Within DFT (PBEsol), the (001) surface of monoclinic ZnInGa intermetallic (space group No. 12) (slab thickness = 17.9 Å) is found to have an average DOS within approximately ±0.2 eV of the Fermi level of 0.381 states/eV per atom.
monoclinic LiSbO2 (space group No. 11) was studied in hybrid DFT (HSE06), where its calculated band-gap energy equals 4.19 eV.
Within DFT (PBEsol), a neutral missing C atom (V_C) in cubic Ti2C (Ti-rich limit, 24-atom supercell) is found to have an E_form of 0.94 eV.
A F substitutional on N (F_N) in rhombohedral TiZrCN (space group No. 160) (site fraction 1/7) was studied in BLYP (remark: doubtful: it includes the strain energy of another functional's geometry), where its substitution energy equals -1.04 eV.
Within DFT (PBEsol), a Ge substitutional on Al (Ge_Al) in monoclinic Li5AlS4 (lithium aluminum sulfide) (space group No. 11) (site fraction 1/4) is found to have a net spin magnetization integrated over the cell of 1 μB and a maximum atom-resolved spin moment of 0.190 μB.
Within DFT (r2SCAN), the (110) surface of cubic NaLi2Sb (sodium lithium antimonide) (space group No. 225) (slab thickness = 7.2 Å) is found to have an electron affinity of 3.16 eV.
Within rMGGAC, orthorhombic Ba5Pd2Au intermetallic (space group No. 69) is found to have an average DOS within approximately ±0.4 eV of the Fermi level of 0.759 states/eV per atom.
Within DFT (r2SCAN), a Br substitutional on S (Br_S) (site 1 of 3) in orthorhombic HfSnS3Se (space group No. 44) (site fraction 1/12) is found to have a calculated widest gap in the density of states around EF of 0.481 eV and a calculated HOMO-LUMO gap of 0.000 eV.
Within DFT (PBEsol), the neutral H interstitial (H_i) in D03 Fe3Al (Al-rich limit, 32-atom supercell) is found to have an E_form of 0.21 eV.
A Ga substitutional on Ge (Ga_Ge) (next to 2 Ge and 6 Sc) in orthorhombic ScGe2 (scandium germanide) (space group No. 63) (site fraction 1/36) was studied in AM05, where its average DOS within approximately ±0.4 eV of the Fermi level equals 0.437 states/eV per atom.
Within DFT (r2SCAN), the (110) surface of tetragonal MnPd4Al5 intermetallic (space group No. 123) (slab thickness = 6.4 Å) is found to have an E_vac − EF of 4.70 eV.
A Rh substitutional on Co (Rh_Co) in gamma′-TiCo3 (site fraction 1/24) was studied in SevenNet-0 (machine-learned potential), where its substitution energy equals -0.44 eV.